Simulation summary

DFT (r2SCAN) predicts that ErS2 (P4/nmm) has a shear modulus of 49.8 GPa, a Young's modulus of elasticity of 128 GPa, a Poisson coefficient of 0.29, a crystallographic density D_x of 6.69 g/cm³, a hydrostatic bulk modulus of 102 GPa and a universal anisotropy index A^U of 0.38.
DFT (r2SCAN) predicts that intermetallic Ba2SrGa (P4/mmm, No. 123) has a shear modulus of 10.2 GPa, a Young's modulus of elasticity of 25.0 GPa, a Poisson coefficient of 0.23, a crystallographic density D_x of 3.81 g/cm³, a hydrostatic bulk modulus of 14.9 GPa and a universal anisotropy index A^U of 0.28.